DFT results

ωB97M-V/C-PCM//B3LYP-D4 gives the cleavage of the Y–O bond by aqueous HF₂⁻ in the Y(OH)₂(H₂O)-OY(OH)₂(H₂O) cluster model of Y₂O₃ (extra explicit waters: 3, etchant: 1 M, path: new group binds to the metal first) (remark: this method missed its lab check; includes the metal's uptake of water; the metal may hold too few waters; forms with a further bridge, which can be much lower, were left out) a ΔG of the product complex vs. separated reactants (25 °C) of -177.8 kJ mol⁻¹.
ωB97M-V/C-PCM//B3LYP-D4 gives the aqueous cleavage of the In-O bond of In(OH)2(H2O)-OIn(OH)2(H2O) (a cluster model of In2O3) by oxalic acid (3 further explicit waters, etchant at 1 mol/L, a path on which the metal first binds the new group) (remark: this method missed its lab check; includes the metal's uptake of water; the metal may hold too few waters; forms with a further bridge, which can be much lower, were left out) a ΔG of the product complex vs. separated reactants (25 °C) of -127.0 kJ mol⁻¹.
LC-ωPBE-D3(BJ)/SMD//B3LYP-D4 predicts that wet-chemical oxidation of the Ge-Ge bond in the germanium model cluster GeH(OH)₂-GeH₃ by aqueous H₂O₂ containing HF (3 extra explicit H2O, preassociated etchant at 1 mol/L, multistep oxidation) (remark: this method missed its lab check) has a ΔG of the product complex vs. separated reactants (25 °C) of -363.8 kJ mol⁻¹.
PBE0-D3(BJ)/SMD//B3LYP-D4 predicts that the aqueous cleavage of the Si-O bond of Si(OSiH3)F2-OSiH3 (a cluster model of SiO2) by HF with acetic acid (3 further explicit waters, etchant at 1 mol/L, its parts already together, associative path) (remark: this method missed its lab check) has a ΔG of the product complex vs. separated reactants (25 °C) of 31.1 kJ mol⁻¹.
r²SCAN-D4/SMD//B3LYP-D4 predicts that the aqueous cleavage of the Si-Si bond of SiH(OSiH3)(SiH3)-SiH3 (a cluster model of silicon's native oxide) by water (helped by NH3) (explicit solvation by 3 further H2O, 1 mol dm⁻³ etchant, by an associative mechanism) (remark: this method missed its lab check) has a ΔG of the product complex vs. separated reactants (25 °C) of -77.8 kJ mol⁻¹.
r²SCAN-D4/SMD//B3LYP-D4 gives the aqueous cleavage of the Si-N bond of SiF3-N(CH3)2 (a cluster model of SiCN) by water (3 further explicit waters, in pure water, associative path) (remark: this method missed its lab check) a ΔG of the product complex vs. separated reactants (25 °C) of -107.7 kJ mol⁻¹.
ωB97M-V/SMD//B3LYP-D4 predicts that Zr–O bond cleavage in Zr(OH)₃-OZr(OH)₃ (a cluster model of ZrO₂) by F⁻ in aqueous solution (extra explicit waters: 2, etchant: 1 M, path: new group binds to the metal first) (remark: this method missed its lab check; includes the metal's uptake of water; the metal may hold too few waters; forms with a further bridge, which can be much lower, were left out) has a ΔG of the product complex vs. separated reactants (25 °C) of -47.0 kJ mol⁻¹.